{"compound": "Mg2Cd4Se3Te3", "space_group": "Cm", "system": "Sb substituting for Mg (next to 3 Se and 1 Te), 1 in 6", "method": "DFT (PBEsol)", "remark": "doubtful: the moment doesn't fit the electron count, so bands are partly filled on this k-mesh", "total magnetization of the cell [Bohr magnetons]": 0.750, "maximum spin magnetic moment on a single atom [Bohr magnetons]": 0.237}